Simulation summary

HSE06 gives a Zn atom occupying a Si lattice site (ZnSi) in 3C-SiC a nearest-neighbour Zn–C distance, charge state +1 of 2.06 Å, a Δr(Zn) from the lattice site, q = +1 of 0.01 Å, a nearest-neighbour Zn–C distance, charge state 0 of 1.98 Å, a Δr(Zn) from the lattice site, q = 0 of 0.07 Å, a nearest-neighbour Zn–C distance, charge state -1 of 2.01 Å and a Δr(Zn) from the lattice site, q = -1 of 0.08 Å.